Computed values

crystal & symmetry & case & functional & remark & result \\
\hline
As3Sn4 (10-11) & R-3m & 7.2 Å film & DFT-PBE & - & density of states within about 0.2 eV of the Fermi level 0.296 states/eV per atom \\
Cu2NiSn & P21/m & (010) surface, 4.3 Å film & AM05 & - & density of states within about 0.2 eV of the Fermi level 0.646 states/eV per atom \\
LiO2V (11-20) & R-3m & 4.1 Å film & DFT-PBEsol & - & density of states within about 0.2 eV of the Fermi level 0.225 states/eV per atom \\
CaF2-type CoSi2 (110) & - & 5.6 Å film & DFT-PBEsol & - & density of states within about 0.2 eV of the Fermi level 0.484 states/eV per atom \\
Ni2Pt & P21/m & - & DFT-PBEsol & - & density of states within about 0.2 eV of the Fermi level 1.604 states/eV per atom; spin polarisation near the Fermi level -68.14 %; largest spin moment on one atom 0.712 μB \\
NRu2 (11-20) & R-3m & 4.1 Å film & DFT-PBE & - & density of states within about 0.2 eV of the Fermi level 1.108 states/eV per atom \\
ordered NiGe0.5Si0.5 (110) & Pmm2 & 4.6 Å film & vdW-DF-cx & - & density of states within about 0.2 eV of the Fermi level 0.402 states/eV per atom \\
CdMg10Pb (10-10) & P-62m & 9.5 Å film & DFT-PBEsol & doubtful & density of states within about 0.2 eV of the Fermi level 0.345 states/eV per atom \\
FeSb4Ti (100) & I422 & 13.3 Å film & DFT-PBE & - & density of states within about 0.2 eV of the Fermi level 0.590 states/eV per atom; spin polarisation near the Fermi level -22.65 %; largest spin moment on one atom 2.525 μB \\
MoReS3Se & Pm & - & rVV10 & - & density of states within about 0.2 eV of the Fermi level 0.533 states/eV per atom; shear modulus (Hill average) 28.17 GPa; Young's modulus (Hill average) 71.07 GPa; Poisson's ratio (Hill average) 0.261 \\
LiZn (001) & Fd-3m & 8.9 Å film & PBE+D3(BJ) & - & density of states within about 0.2 eV of the Fermi level 0.384 states/eV per atom \\
BrClCu & Cm & sheet, 5 layers & PBE+D3(BJ) & - & density of states within about 0.2 eV of the Fermi level 0.761 states/eV per atom \\
MoNiP2 & P63/mmc & - & DFT-r2SCAN & - & density of states within about 0.2 eV of the Fermi level 0.257 states/eV per atom \\
Ge2Ta & - & (0001) film, about 9 Å thick & BLYP & - & density of states within about 0.2 eV of the Fermi level 0.686 states/eV per atom \\
Mn2P2Sr (11-20) & P-3m1 & 5.7 Å film & DFT-PBEsol & - & density of states within about 0.2 eV of the Fermi level 0.660 states/eV per atom; spin polarisation near the Fermi level -17.36 %; largest spin moment on one atom 2.671 μB \\
AgAl & R-3m & - & optB88-vdW & - & density of states within about 0.2 eV of the Fermi level 0.358 states/eV per atom \\
Fe3Ni2 & - & (001) film, about 13 Å thick ({100} on the underlying tetragonal axes), with Co for the outermost Ni & r2SCAN+rVV10 & - & density of states within about 0.2 eV of the Fermi level 0.705 states/eV per atom; spin polarisation near the Fermi level -58.18 %; largest spin moment on one atom 2.818 μB \\
BaPb3 (0001) & R-3m & 22.6 Å film & DFT-PBE & - & density of states within about 0.2 eV of the Fermi level 0.490 states/eV per atom \\
NiPtSi2 & - & (010) film, about 11 Å thick (on the ordered crystal's own axes), with Ge for the outermost Si & vdW-DF-cx & - & density of states within about 0.2 eV of the Fermi level 0.393 states/eV per atom \\
CuPdSn2 (010) & Pnnm & 3.5 Å film & DFT-PBE & doubtful & density of states within about 0.2 eV of the Fermi level 0.493 states/eV per atom \\
Ga2Ta3 (100) & P4/mbm & 3.4 Å film & RPBE & - & density of states within about 0.2 eV of the Fermi level 0.945 states/eV per atom \\
ordered W0.6Mo0.4 & C2/m & - & DFT-PBEsol & - & density of states within about 0.2 eV of the Fermi level 0.496 states/eV per atom \\
orthorhombic PW & - & - & vdW-DF-cx & - & density of states within about 0.2 eV of the Fermi level 0.405 states/eV per atom \\
NbSe2 & R-3m & sheet, 3 layers & DFT (LDA) & - & density of states within about 0.2 eV of the Fermi level 0.579 states/eV per atom \\